DFT results

Task: estimate the r²SCAN result for MoHgO$_4$ (space group C2/c).
Answer: electronic contribution to the dielectric constant from r2SCAN 4.95

Q: What does r2SCAN+rVV10 give for AlRbSiTe$_4$ (space group P4/nbm)?
A: The orientation-averaged dn/dp is 115.18 10⁻³ per GPa, the stress-optical constant C$_{max}$ is 117.73 per TPa, the maximum acousto-optical figure of merit n⁶p²/(ρv³) for longitudinal sound waves is 428.51 10⁻¹⁵ s³/kg and the largest Brillouin scattering figure of merit n⁷p²/ρv is 3529 10⁻⁹ m² s/kg.